Computed values

Formula & Space group & Case & Functional & Remark & Result \\
\hline
BaAgBiS3 & P21/m & - & PBEsol & doubtful & direction-averaged optical dielectric constant 8.385; mean phonon thermal conductivity κ$_{ph}$ at a temperature of 300 K 1.091 W m-1 K-1; isotopically pure lattice thermal conductivity κ$_{pure}$ at room temperature, averaged over x, y and z 1.092 W m-1 K-1; zero-frequency electronic refractive index (directional average) 2.896 \\
La3Zn2Ga & P4/mmm & +0.75% biaxial strain in the (100) plane & BLYP & - & volume per atom 29 A^3/atom \\